Computed values

| Formula | Space group | Functional | Remark | Formation energy per atom [eV per atom] |
|---|---|---|---|---|
| Y4ZrAl5 | P4/mmm | DFT (LDA) | doubtful: it includes the strain energy of another functional's geometry | -0.42 |
| tetragonal W$_3$Fe$_5$ | P4/mmm | DFT-r2SCAN | - | 0.15 |
| Sr6S5Se | C2/m | DFT-HSE06 | - | -2.32 |
| rhombohedral ZnIn$_2$GeO$_6$ | R-3 | SCAN+rVV10 | - | -1.78 |
| Cu2SnSeTe2 | Cmc21 | DFT (LDA) | doubtful: it includes the strain energy of another functional's geometry | -0.10 |
| hexagonal SrPtP | P-6m2 | RPA@r²SCAN | - | -1.11 |
| tetragonal SrAuZn$_2$Ga | I4mm | DFT-r2SCAN | - | -0.49 |
| NiV2O6 | C2/m | DFT-HSE06 | - | -2.21 |
| SnGe2C5 | R3m | optB88-vdW | doubtful: it includes the strain energy of another functional's geometry | 1.01 |
| AlPTeSe3 | P1 | DFT-r2SCAN | - | -0.38 |
| LuGaSe2 | R-3m | DFT-r2SCAN | - | -1.35 |
| orthorhombic ordered CsLiMg$_{0.5}$Zn$_{0.5}$S$_2$ | C222 | PBEsol+D3(BJ) | - | -1.51 |
| rhombohedral ordered Hg$_{0.75}$Mg$_{0.25}$Se | R3m | vdW-DF3-opt1 | - | -0.42 |
| cubic CrNi$_3$S$_4$ | P-43m | optB88-vdW | - | -0.64 |
| monoclinic ordered Cs$_{0.5}$Rb$_{0.5}$KAuSb | Pm | DFT-r2SCAN | - | -0.61 |
| tetragonal SrMgGaGe$_2$ | I-4m2 | OFR2 | - | -0.42 |